Simulation summary

Task: estimate the r2SCAN result for SrCa3Pd [Amm2].
Answer: states at the Fermi level 0.71 per eV per atom

Task: estimate the r2SCAN result for Ge14Si17P [#6].
Answer: states at the Fermi level 0.10 per eV per atom

Q: What does r2SCAN give for ZrPdGa5 [#123]?
A: The states at the Fermi level is 0.35 per eV per atom.

Task: estimate the r2SCAN result for Mg2Ir3In [Cmmm].
Answer: states at the Fermi level 0.33 per eV per atom

Q: What does r2SCAN give for Ta5GeSi2 [I4/mcm]?
A: The states at the Fermi level is 0.35 per eV per atom.

Q: What does r2SCAN give for Sc3RuRh2Si3 [Amm2]?
A: The states at the Fermi level is 0.36 per eV per atom.

Task: estimate the r2SCAN result for Ba3LaRh2O9 [#164].
Answer: states at the Fermi level 0.33 per eV per atom

Task: estimate the r2SCAN result for PdAu4Zn [C2/m].
Answer: states at the Fermi level 0.31 per eV per atom

Task: estimate the r2SCAN result for Hf3Fe4P4 [Immm].
Answer: states at the Fermi level 0.58 per eV per atom

Q: What does r2SCAN give for Mn2CoSn [#44]?
A: The states at the Fermi level is 0.56 per eV per atom.

Q: What does r2SCAN give for Yb3Ge5 [#189]?
A: The states at the Fermi level is 0.68 per eV per atom.

Task: estimate the r2SCAN result for Fe4Pd15Te [P4/mmm].
Answer: states at the Fermi level 0.61 per eV per atom